Computed values

Calculations on Sr3MgPbSn (Pmc2_1, No. 26) with r²SCAN with spin-orbit coupling yield a spin splitting at the valence edge in r2SCAN of 70 meV, a Rashba coefficient of the valence edge in r2SCAN of 1.78 eV Å, a share of the valence edge's spins on one axis in r2SCAN of 89 %, a spin splitting at the conduction edge in r2SCAN of 87 meV and a Rashba coefficient of the conduction edge in r2SCAN of 2.47 eV Å.

With r²SCAN with spin-orbit coupling, we obtain for RbScSe2 (R-3m) a spin splitting at the valence edge in r2SCAN of 0.000 meV, a Rashba coefficient of the valence edge in r2SCAN of 0.00 eV Å, a spin splitting at the conduction edge in r2SCAN of 0.000 meV, a Rashba coefficient of the conduction edge in r2SCAN of 0.00 eV Å and a valley splitting of the valence edge in r2SCAN of 0.000 meV.

Calculations on LuAcS3 (Cmcm, No. 63) with r²SCAN with spin-orbit coupling yield a spin splitting at the valence edge in r2SCAN of 0.000 meV, a Rashba coefficient of the valence edge in r2SCAN of 0.00 eV Å, a spin splitting at the conduction edge in r2SCAN of 0.000 meV, a Rashba coefficient of the conduction edge in r2SCAN of 0.00 eV Å and a valley splitting of the valence edge in r2SCAN of 0.000 meV.

With r²SCAN with spin-orbit coupling, we obtain for Cs2CdI2Br2 (Ama2, No. 40) a spin splitting at the valence edge in r2SCAN of 0.000 meV, a Rashba coefficient of the valence edge in r2SCAN of 0.02 eV Å, a spin splitting at the conduction edge in r2SCAN of 1 meV, a Rashba coefficient of the conduction edge in r2SCAN of 0.07 eV Å and a share of the conduction edge's spins on one axis in r2SCAN of 51 %.

Calculations on Cs4Pb4Sn5 (I4mm, No. 107) with r²SCAN with spin-orbit coupling yield a spin splitting at the valence edge in r2SCAN of 24 meV, a Rashba coefficient of the valence edge in r2SCAN of 0.38 eV Å, a share of the valence edge's spins on one axis in r2SCAN of 50 %, an overall share of the valence edge's spins on one axis in r2SCAN of 50 % and a spin splitting at the conduction edge in r2SCAN of 56 meV.

Calculations on GeSbI2 (P3m1) with r²SCAN with spin-orbit coupling yield a spin splitting at the valence edge in r2SCAN of 64 meV, a spin splitting at the conduction edge in r2SCAN of 10 meV and a valley splitting of the valence edge in r2SCAN of 0.000 meV.

Calculations on HgSiO2 (Fd-3m, No. 227) with r²SCAN with spin-orbit coupling yield a spin splitting at the valence edge in r2SCAN of 0.000 meV, a Rashba coefficient of the valence edge in r2SCAN of 0.00 eV Å, a spin splitting at the conduction edge in r2SCAN of 0.000 meV, a Rashba coefficient of the conduction edge in r2SCAN of 0.00 eV Å and a valley splitting of the valence edge in r2SCAN of 0.000 meV.

Calculations on sodium iodate (R3c, No. 161) with r²SCAN with spin-orbit coupling yield a spin splitting at the valence edge in r2SCAN of 20 meV, a Rashba coefficient of the valence edge in r2SCAN of 0.38 eV Å, a share of the valence edge's spins on one axis in r2SCAN of 50 %, an overall share of the valence edge's spins on one axis in r2SCAN of 50 % and a spin splitting at the conduction edge in r2SCAN of 51 meV.

Calculations on MgBeTe2 (Pna21) with r²SCAN with spin-orbit coupling yield a spin splitting at the valence edge in r2SCAN of 0.000 meV, a Rashba coefficient of the valence edge in r2SCAN of 0.07 eV Å, a share of the valence edge's spins on one axis in r2SCAN of 75 %, an overall share of the valence edge's spins on one axis in r2SCAN of 64 % and a spin splitting at the conduction edge in r2SCAN of 1 meV.

With r²SCAN with spin-orbit coupling, we obtain for rubidium tetrabromoaurate (P2_1/c, No. 14) a spin splitting at the valence edge in r2SCAN of 0.000 meV, a Rashba coefficient of the valence edge in r2SCAN of 0.00 eV Å, a spin splitting at the conduction edge in r2SCAN of 0.000 meV, a Rashba coefficient of the conduction edge in r2SCAN of 0.00 eV Å and a valley splitting of the valence edge in r2SCAN of 0.000 meV.

Calculations on BaHf(BO3)2 (R-3c, No. 167) with r²SCAN with spin-orbit coupling yield a spin splitting at the valence edge in r2SCAN of 0.000 meV, a Rashba coefficient of the valence edge in r2SCAN of 0.00 eV Å, a spin splitting at the conduction edge in r2SCAN of 0.000 meV, a Rashba coefficient of the conduction edge in r2SCAN of 0.00 eV Å and a valley splitting of the valence edge in r2SCAN of 0.000 meV.

With r²SCAN with spin-orbit coupling, we obtain for Ra2PdUO6 (I4/m, No. 87) a spin splitting at the valence edge in r2SCAN of 0.000 meV, a Rashba coefficient of the valence edge in r2SCAN of 0.00 eV Å, a spin splitting at the conduction edge in r2SCAN of 0.000 meV, a Rashba coefficient of the conduction edge in r2SCAN of 0.00 eV Å and a valley splitting of the valence edge in r2SCAN of 0.000 meV.